Q: What does Stillinger-Weber (force field) give for HgZn₇S₆Te₂ (P3m1) ((0001) in-plane biaxial strain of +3%, no out-of-plane cell relaxation)?
A: The energy relative to the unstrained cell is 30.20 meV/atom and the mean in-plane stress, positive in tension is 6.459 GPa.

Task: estimate the r2SCAN result for Ba2NF (R-3m) (+0.8% biaxial strain in the (0001) plane).
Answer: energy relative to the unstrained cell 0.860 meV/atom and mean in-plane stress, positive in tension 0.749 GPa

Q: What does r2SCAN give for MgCd₂ZnO₄ (magnesium cadmium zinc oxide) (R3m) (+1.8% [0001]/[112̄0] shear strain)?
A: The energy relative to the unstrained cell is 0.187 meV/atom and the shear stress is 0.240 GPa.

Task: estimate the PBEsol result for CdHgSTe (R3m) ((101̄0) in-plane biaxial strain of -1.2%).
Answer: energy relative to the unstrained cell 1.455 meV/atom and mean in-plane stress, positive in tension -0.722 GPa

Task: estimate the PBEsol result for LiVCoAl intermetallic (F4̄3m) ((001) in-plane biaxial strain of -2.4%).
Answer: energy relative to the unstrained cell 12.18 meV/atom and mean in-plane stress, positive in tension -7.158 GPa

Q: What does PBEsol give for CaPb₂SnTe₄ (calcium lead tin telluride) (P4/mmm) ((001) in-plane biaxial strain of +2.4%, no out-of-plane cell relaxation)?
A: The energy relative to the unstrained cell is 13.65 meV/atom and the mean in-plane stress, positive in tension is 2.611 GPa.

Task: estimate the MACE-MPA-0 (machine-learned potential) result for MgCN2 (R-3m) (+1% biaxial strain in the (0001) plane).
Answer: energy relative to the unstrained cell 1.565 meV/atom and mean in-plane stress, positive in tension 2.138 GPa

Task: estimate the r2SCAN+D3(BJ) result for 4H-SnS2 (P63mc) (+2% biaxial strain in the (0001) plane).
Answer: energy relative to the unstrained cell 8.729 meV/atom and mean in-plane stress, positive in tension 3.002 GPa

Q: What does SOGGA11 give for ordered Ge₀.₅Si₀.₅C (R3m) ([0001] axis strained uniaxially by -0.5%)?
A: The energy relative to the unstrained cell is 0.440 meV/atom and the uniaxial stress, positive in tension is -2.305 GPa.

Q: What does GFN1-xTB (tight binding) give for A15 W ((001) in-plane biaxial strain of +0.75%)?
A: The energy relative to the unstrained cell is 4.330 meV/atom and the mean in-plane stress, positive in tension is 4.906 GPa.

Task: estimate the WC result for Au ([111] axis strained uniaxially by +0.75%) (remark: doubtful: the k-mesh, or the interpolation on it, may be too coarse).
Answer: energy relative to the unstrained cell 0.012 meV/atom and uniaxial stress, positive in tension 0.462 GPa

Task: estimate the HSE06 result for CoPd₃ intermetallic (P4/mmm) ((001) in-plane biaxial strain of +2%) (remark: doubtful).
Answer: energy relative to the unstrained cell 71.65 meV/atom

Task: estimate the PET-OMat-S+D3(BJ) (machine-learned potential) result for In4NSbPAs (Cm) (+0.75% uniaxial strain along [010]).
Answer: energy relative to the unstrained cell 0.166 meV/atom and uniaxial stress, positive in tension 0.294 GPa

Q: What does LDA give for AgCNS (Pnnm) ((001) in-plane biaxial strain of +1.5%, no out-of-plane cell relaxation)?
A: The energy relative to the unstrained cell is 1.627 meV/atom and the mean in-plane stress, positive in tension is 0.909 GPa.

Q: What does MACE-MPA-0 (machine-learned potential) give for L10 VIr ((100) in-plane biaxial strain of -0.5%)?
A: The energy relative to the unstrained cell is 1.185 meV/atom and the mean in-plane stress, positive in tension is -2.778 GPa.

Q: What does PBEsol give for Ag₂ZnSnTe₄ (silver zinc tin telluride) (I4̄) ((001) in-plane biaxial strain of +0.75%)?
A: The energy relative to the unstrained cell is 0.488 meV/atom and the mean in-plane stress, positive in tension is 0.336 GPa.

Q: What does r2SCAN+rVV10 give for CaIn2O4 (Fd-3m) (-3.6% biaxial strain in the (001) plane)?
A: The energy relative to the unstrained cell is 13.46 meV/atom and the mean in-plane stress, positive in tension is -4.396 GPa.

Q: What does r2SCAN give for LiYS₂ (lithium yttrium sulfide) (I4₁/amd) ((001) in-plane biaxial strain of +1.6%)?
A: The energy relative to the unstrained cell is 5.261 meV/atom and the mean in-plane stress, positive in tension is 2.471 GPa.

Task: estimate the r2SCAN+D3(BJ) result for In₄AlP₄As (Imm2) ((010) in-plane biaxial strain of +1.5%).
Answer: energy relative to the unstrained cell 4.888 meV/atom and mean in-plane stress, positive in tension 2.083 GPa

Q: What does SevenNet-l3i5 (machine-learned potential) give for Si₅CGe₄ (R3m) (uniaxial strain ∥ [0001]: -3%, transverse dimensions constant)?
A: The energy relative to the unstrained cell is 10.36 meV/atom and the uniaxial stress, positive in tension is -5.745 GPa.

Q: What does r2SCAN+D3(BJ) give for Al₂Se₅ (aluminum selenide) (C2/m) ([010] axis strained uniaxially by -1%)?
A: The energy relative to the unstrained cell is 0.731 meV/atom and the uniaxial stress, positive in tension is -0.947 GPa.

Task: estimate the r2SCAN result for In₄SnO₈ (indium tin oxide) (C2/m) ([001] axis strained uniaxially by -0.8%).
Answer: energy relative to the unstrained cell 0.316 meV/atom and uniaxial stress, positive in tension -0.714 GPa

Task: estimate the SCAN+rVV10 result for ordered Ga₀.₅Al₀.₅N (R3̄m) (uniaxial strain ∥ [0001]: +2.25%, transverse dimensions constant).
Answer: energy relative to the unstrained cell 8.702 meV/atom and uniaxial stress, positive in tension 14.54 GPa

Task: estimate the PET-OMat-S+D3(BJ) (machine-learned potential) result for alpha-Bi₂Te₃ ([11̄00] axis strained uniaxially by -3.6%).
Answer: energy relative to the unstrained cell 4.733 meV/atom and uniaxial stress, positive in tension -1.210 GPa

Q: What does PBEsol+U give for MgCdZnO3 (P3m1) (-0.5% biaxial strain in the (0001) plane)?
A: The energy relative to the unstrained cell is 0.671 meV/atom and the mean in-plane stress, positive in tension is -0.934 GPa.

Q: What does r2SCAN give for GaAlSb2 (R3m) (+2.4% biaxial strain in the (0001) plane)?
A: The energy relative to the unstrained cell is 12.28 meV/atom and the mean in-plane stress, positive in tension is 2.732 GPa.

Task: estimate the r2SCAN+D3(BJ) result for H₃SBr (R3m) ([11̄00] axis strained uniaxially by +3%).
Answer: energy relative to the unstrained cell 0.979 meV/atom and uniaxial stress, positive in tension 0.719 GPa

Task: estimate the PET-OMAD-S (machine-learned potential) result for InN (indium nitride) (+3% [11̄00]/[0001] shear strain).
Answer: energy relative to the unstrained cell 1.943 meV/atom and shear stress 1.327 GPa

Task: estimate the PET-OMAD-S (machine-learned potential) result for Cu₇Ge (copper germanide) (Fm3̄m) (+0.75% [110]/[001] shear strain).
Answer: energy relative to the unstrained cell 0.145 meV/atom and shear stress 0.532 GPa

Task: estimate the r2SCAN result for Pb5SeTe4 (C2/m) (+1% biaxial strain in the (010) plane).
Answer: energy relative to the unstrained cell 1.721 meV/atom and mean in-plane stress, positive in tension 0.809 GPa

Task: estimate the r2SCAN result for NaBO₂ (Cmc2₁) ([010] axis strained uniaxially by -1.5%).
Answer: energy relative to the unstrained cell 0.493 meV/atom and uniaxial stress, positive in tension -0.783 GPa

Task: estimate the PET-MAD-S 1.6 (machine-learned potential) result for K₂HgSiSe₄ (I4̄2m) (uniaxial strain ∥ [001]: +2.4%, transverse dimensions constant).
Answer: energy relative to the unstrained cell 3.617 meV/atom and uniaxial stress, positive in tension 1.741 GPa